[DFT (PBEsol)] Y2RhGa3, (10-10)-oriented slab, ~14 Å thick, indexed on the ordered crystal's axes, outermost Ga replaced by Al: mean distance to the nearest neighbour = 2.750 Å, height between the outermost atoms = 12.67 Å, distance from a replaced site to the nearest atom of the rest of the film = 2.682 Å